DFT results

Formula, Theory, Remark, Result
Zn3La on amorphous ZrO2, DFT-r2SCAN, a learned potential made the glass; this method failed a lab check: effective work function on HfO₂, effective work function 3.636 eV
"HfO2–crystalline Hf3YN4 interface, with 2 O/nm² at the interface", DFT-r2SCAN, a learned potential made the glass; this method failed its lab check, effective work function 3.584 eV
SiO2–Co3Zr interface, DFT-r2SCAN, a learned potential made the glass, effective work function 3.885 eV; work function of the parted electrode 3.444 eV
"Al2O3–largely disordered Au3Al interface, with 4.5 O/nm² at the interface", DFT-r2SCAN, a learned potential made the glass; this method failed its lab check, effective work function 5.331 eV
"HfO2–crystalline Ir3Pt interface, with 4.5 O/nm² at the interface", DFT-r2SCAN, a learned potential made the glass; this method failed its lab check, effective work function 5.709 eV
"HfO2–crystalline HfTa interface, with 7 O/nm² at the interface", DFT-r2SCAN, a learned potential made the glass; this method failed its lab check, effective work function 3.746 eV
ZrO2–BaSn interface, DFT-r2SCAN, a learned potential made the glass; this method failed a lab check: effective work function on HfO₂, effective work function 3.604 eV
"ZrO2–crystalline Nb3MoC4 interface, with 4.5 O/nm² at the interface", DFT-r2SCAN, a learned potential made the glass; this method failed its lab check, effective work function 3.986 eV
"Al2O3–crystalline NbTa interface, with 7 O/nm² at the interface", DFT-r2SCAN, a learned potential made the glass; this method failed its lab check, effective work function 4.199 eV
"HfO2–crystalline W3VN4 interface, with 4.5 O/nm² at the interface", DFT-r2SCAN, a learned potential made the glass; this method failed its lab check, effective work function 5.023 eV
"HfSiO4–crystalline Ir interface, with 4.5 O/nm² at the interface", DFT-r2SCAN, a learned potential made the glass; this method failed its lab check, effective work function 5.946 eV
Al2O3–Ba3Nb interface, DFT-r2SCAN, a learned potential made the glass; this method failed a lab check: effective work function on HfO₂, effective work function 3.337 eV
"Al2O3–crystalline Zr3Pb interface, with 2 O/nm² at the interface", DFT-r2SCAN, a learned potential made the glass; this method failed its lab check, effective work function 3.426 eV
ZrO2–Nb3Pt interface, DFT-r2SCAN, a learned potential made the glass; this method failed a lab check: effective work function on HfO₂, effective work function 4.039 eV
HfSiO4–crystalline IrPt interface, DFT-r2SCAN, a learned potential made the glass; this method failed its lab check, effective work function 5.655 eV
ZrO2–TcSi3 interface, DFT-r2SCAN, a learned potential made the glass; this method failed a lab check: effective work function on HfO₂, effective work function 3.881 eV
HfSiO4–AuPb interface, DFT-r2SCAN, a learned potential made the glass; this method failed a lab check: effective work function on HfO₂, effective work function 4.267 eV
Fe3Ga on amorphous HfO2, DFT-r2SCAN, a learned potential made the glass; this method failed a lab check: effective work function on HfO₂, effective work function 4.099 eV
"ZrO2–crystalline V3TaC4 interface, with 2 O/nm² at the interface", DFT-r2SCAN, a learned potential made the glass; this method failed its lab check, effective work function 4.737 eV
SiO2–Ca3Mn interface, DFT-r2SCAN, a learned potential made the glass, effective work function 3.000 eV; work function of the parted electrode 2.722 eV
crystalline NbTiC2 on amorphous HfO2 with 7 O/nm² between them, DFT-r2SCAN, a learned potential made the glass; this method failed its lab check, effective work function 4.011 eV
HfSiO4–crystalline RuTc interface, DFT-r2SCAN, a learned potential made the glass; this method failed its lab check, effective work function 4.774 eV
Al2O3–GaLu interface, DFT-r2SCAN, a learned potential made the glass; this method failed a lab check: effective work function on HfO₂, effective work function 3.514 eV
HfSiO4–crystalline MoZrN2 interface, DFT-r2SCAN, a learned potential made the glass; this method failed its lab check, effective work function 5.123 eV